We ran MACE-MPA-0 (machine-learned potential) on Na6O2BrI (space group P4/mmm) (-0.5% (100) biaxial strain) and found that its average volume per atom is 20.9 Å3/atom.